Simulation summary

Compound; Space group; System; Functional; Remark; Result
Si0.5Ge0.5(100)-(2×1), with one Cl on each dimer atom versus amorphous SiO2 with 4.1 OH per nm²; -; initial uptake of SiHCl3 with no inhibitor, at 10 Pa precursor; transition-state theory on r²SCAN+rVV10 (no better than guessing on published processes); "this method missed its lab check on sticking probabilities; first steps on ideal surfaces, not a film's selectivity; one patch of a glass that a learned potential made; the limits are for a further step that takes 1 s or no time; the slab has a lower form; this approach missed its lab check on selectivity; uptake on Cl-terminated SiGe may be too low"; "lower bound on the uptake rate ratio of chlorine-terminated SiGe to SiO2 at 400 °C (in orders of magnitude) -20.5; lower bound on the uptake rate ratio of chlorine-terminated SiGe to SiO2 at 500 °C (in orders of magnitude) -19.4; lower bound on the uptake rate ratio of chlorine-terminated SiGe to SiO2 at 600 °C (in orders of magnitude) -18.5; upper bound on log₁₀[r_uptake(Cl-terminated SiGe)/r_uptake(SiO2)] at T = 400 °C -8.7; upper bound on log₁₀[r_uptake(Cl-terminated SiGe)/r_uptake(SiO2)] at T = 500 °C -7.4; upper bound on log₁₀[r_uptake(Cl-terminated SiGe)/r_uptake(SiO2)] at T = 600 °C -6.4"
dehydrated a-SiO2 (strained, exposed Si sites, 1.4 free OH nm⁻²); -; "Cl atom (bonded to Al; one of 3 alike) of intact adsorbed AlCl3, surface concentration Γ = 0.69 nm⁻²"; HSE06 ΔSCF on r²SCAN+rVV10 geometries; "its lab check passed, but had no case like this; one small patch, and a learned potential made the glass; the surface is metastable, as it has a lower form; at best metastable, as a reacted form is lower"; chlorine 2p3/2 ionisation energy referred to the adsorbate-free surface's vacuum level after calibration against a single measured line 204.52 eV
ionizing electron–MnH(CO)2 collision in the gas phase that yields the MnH(CO) cation, a neutral CO fragment and 2 free electrons; -; -; B2GP-PLYP-D3(BJ)//ωB97X-D3(BJ); "not checked against measurements; a ground state's spin is unsure; spin-contaminated"; thermodynamic energy threshold E_thr at 0 K 7.07 eV
bare copper(111); -; "reaction Hf(NMe2)4 → Hf(NMe2)3* + NMe2* (Hf(NMe2)4 = tetrakis(dimethylamido)hafnium) at a full inhibitor layer of pivalic acid (bound by tBuCOOH → C5H9O2* + ½ H2; 3.4 per nm²), lateral cell area 1.48 nm², under 10 Pa of gas"; transition-state theory on r²SCAN+rVV10; "not checked against measurements; a higher saddle may lie on the way; an unconfirmed saddle; the inhibitors move aside, over an unknown barrier; with estimated vibrations"; "log10 of the pre-exponential factor for the reaction from the adsorbed state in s⁻¹ at 250 °C 9.9; log10 of the surface reaction rate constant relative to the adsorbed state, k in s⁻¹, T = 250 °C -13.2"
CsCl-type CaPd; Pm-3m; r²SCAN geometry; HSE06; -; mean Fermi velocity v_F 9.57 ×10⁵ m/s
the reaction OSiO* → SiO* + O* on Ir(211); -; -; optB88-vdW//rev-vdW-DF2; not checked against measurements; reaction energy at infinite separation of the adsorbed species -0.12 eV
InGaZnO4 with an amorphous structure; -; "O atom (neighbours Ga at 1.93 Å (which has 4 O), Zn at 1.94 Å (4 O), Ga at 2.16 Å (4 O), In at 2.17 Å (5 O); 2.1 Å from the defect) at an O vacancy (charge +1; the missing O was bonded to 1 Ga and 2 Zn; nearest metals Zn at 1.8 Å, Ga at 1.8 Å, Zn at 2.3 Å, Zn at 2.6 Å and Zn at 3.2 Å)"; LAK on r²SCAN geometries; "a learned potential made the glass; it may ionize in a larger cell; this form is never the stable one in HSE06"; "atomic s spin population ρ_s in the PAW sphere 0.007 electrons; p-orbital spin population in the atom's PAW sphere 0.050 electrons"
P substituting for Ni at the (110) twin boundary in MnP-type NiSi; -; 2.94 solute atoms per nm²; r²SCAN + Landauer transport; "this method missed its lab check on pure metals' clean boundaries; may not be converged"; "additional specific resistance due to the solute 1.18 fΩ m²; RA 2.35 fΩ m²; mean reflection coefficient for electrons 58.8 %; ballistic Landauer conductance per unit area 0.2496 ×10¹⁵ S/m²"